formula	space group	system	method	remark	result
trigonal K₂MgCoH₆	No. 164	(112̄0) face, 8.6 Å film	HSE	doubtful: it includes the strain energy of another functional's geometry	specific surface energy 0.17 J m⁻²
tetragonal Cu₃In	No. 139	(100) face, 5.7 Å film	HSE	doubtful	mean density of states in a window of roughly ±0.2 eV centred on E_F 0.361 states/eV per atom
tetragonal ordered Hf₀.₈Zr₀.₂C	No. 139	Hfᵢ[0] center, 50-atom cell, from the pure elements	HSE	doubtful: it includes the strain energy of another functional's geometry	energy of formation 9.99 eV
La3Pt4Ge2	C2/m	(010) surface, 4.3 Å film	vdW-DF-cx	doubtful: it includes the strain energy of another functional's geometry	specific surface energy 1.40 J m⁻²
trigonal Hf₂Nb₄CN₅	No. 156	Va_Hf[0] center (next to 3 C and 3 N), 48-atom cell	HSE	-	mean density of states in a window of roughly ±0.4 eV centred on E_F 0.235 states/eV per atom
CuAl3P2Se2	P-4m2	S substituting for P, 1 in 8	r2SCAN+D3(BJ)	-	energy of substitution 0.51 eV
orthorhombic Hf₃ZnP	No. 63	-	GAM	doubtful: it relaxed to a cell whose proportions differ from the given one's by over 8%	mean density of states in a window of roughly ±0.4 eV centred on E_F 0.619 states/eV per atom
Li2MgRuO4	P2/m	neutral O vacancy (next to 3 Li, 1 Mg and 2 Ru), 32-atom cell, from the pure elements	MACE-MPA-0 (machine-learned potential)	-	energy of formation 3.53 eV
La2Pt3NiIn2	P3m1	(11-20) surface, 4.6 Å film	HISS	doubtful: it includes the strain energy of another functional's geometry	specific surface energy 1.08 J m⁻²
tetragonal CsBr₂	No. 139	(110) face, 13.8 Å film	HSE	-	calculated band-gap energy 3.21 eV
tetragonal Ca₅Ag₄Zn	No. 123	(110) face, 10.3 Å film	optB88-vdW	-	mean density of states in a window of roughly ±0.2 eV centred on E_F 0.788 states/eV per atom
tetragonal Mn₃Co₇	No. 123	(101) face, 7.2 Å film	MEAM (force field)	not the ground state	specific surface energy 1.90 J m⁻²
Sn7ZnO8	Amm2	-	RS-DDH	-	calculated widest DOS gap near the Fermi level E_F 1.335 eV; calculated ε(lowest unoccupied) − ε(highest occupied) 1.335 eV
Cd3Zn2Te4Se	Cm	-	WC	-	hole conductivity effective mass (directional harmonic mean) 0.156 m0; mixing enthalpy with respect to Cm Cd₃Zn₂Se₅ and Cm Cd₃Zn₂Te₅ 9.708 meV/atom
tetragonal Ni₃Cu	No. 123	(110) face, 3.5 Å film	vdW-DF-cx	-	vacuum work function 4.85 eV
tetragonal Ca₂Pd₃	No. 127	(101) face, 10.7 Å film	r2SCAN+SOC	doubtful: it includes the strain energy of another functional's geometry	specific surface energy 0.97 J m⁻²
HfZrMoN3	P63mc	neutral Zr-on-Mo antisite, 48-atom cell, from the pure elements	HSE	doubtful: it includes the strain energy of another functional's geometry	energy of formation -5.00 eV
hexagonal Li₃AgGa₂Al₃	No. 189	-	BEEF-vdW	-	V/N 16.4 Å³ per atom
TaMoTe₄	-	ultrathin sheet	optPBE-vdW	-	vacuum work function 5.06 eV
rhombohedral Ni₃Au₃Te₈	No. 166	Cu_Au center (6-fold site), 1 in 6	r2SCAN+SOC	-	mean density of states in a window of roughly ±0.4 eV centred on E_F 0.609 states/eV per atom
cubic UO₂	No. 225	Cuᵢ[0] center, 24-atom cell	GGA-PBEsol	-	total magnetic moment per cell 15 μ_B; highest spin magnetic moment among all atomic sites 1.900 μ_B
Y₂Ni₆B	-	(111)-cut slab, about 9 Å thick (on the ordered crystal's own axes)	HSE12	-	vacuum work function 3.66 eV
tetragonal ZrIrPtZn	No. 119	Hf_Zr center, 1 in 8	r²SCAN	-	energy of substitution -0.20 eV
L12 Fe3Pt	Pm-3m	-	PBEsol+DMFT	-	largest screened d-shell local moment in the paramagnetic phase 1.904 μ_B; maximum short-time (τ = 0) d-shell moment 2.459 μ_B; quasiparticle mass enhancement 4.325
Zr3TiSe8	R-3m	sheet, 1 layer	HSE06+D3	-	electron affinity χ 5.18 eV
orthorhombic TaNb₂Mo₃	No. 65	-	r²SCAN	-	V/N 16.7 Å³ per atom
TiHg	-	(101)-cut slab, about 14 Å thick, with Cd for the outermost Hg	r²SCAN	-	mean density of states in a window of roughly ±0.2 eV centred on E_F 0.644 states/eV per atom; spin polarisation of the electronic states near the Fermi level 26.72 %; highest spin magnetic moment among all atomic sites 1.149 μ_B
rhombohedral Rb₂CdSe₂O₆	No. 166	As_O center, 1 in 24	DD-r2SCANH	-	calculated ε(lowest unoccupied) − ε(highest occupied) 3.370 eV; total magnetic moment per cell 1 μ_B; highest spin magnetic moment among all atomic sites 0.430 μ_B
hexagonal NbMoCo₄	No. 187	-	r²SCAN	-	mean density of states in a window of roughly ±0.4 eV centred on E_F 1.456 states/eV per atom
monoclinic Au₂Ga₅	No. 15	(001) face, 7.4 Å film	GGA-PBEsol	-	specific surface energy 0.62 J m⁻²
tetragonal La₄Sc	No. 139	(101) face, 7.2 Å film	DFT-LDA	doubtful: it includes the strain energy of another functional's geometry	specific surface energy 1.05 J m⁻²
tetragonal La₂Pt₃InGe₄	No. 115	Va_Ge[0] center (site 1 of 3), 30-atom cell	SG4	-	mean density of states in a window of roughly ±0.4 eV centred on E_F 0.391 states/eV per atom